First-principles data

decomposition of surface-bound MoI$_{4}$ to surface-bound MoI$_{3}$ and I on Mo(110) with 10.7 coadsorbed NH per nm², periodic surface cell of 1.12 square nanometres | rev-vdW-DF2 (remark: the barrier may be far too high, as the path may not begin at the reactant's lowest pose; the layer rearranges into a higher form than its reference, and a lower one may exist) | TS Mo···I distance (bond cleavage) 3.38 Å | absolute value of the transition-state imaginary frequency, frozen slab 36 1/cm | total net Bader charge of the adsorbed species in the TS geometry -0.67 e | ΔE$_{ZPE}$‡ for the forward reaction -0.01 eV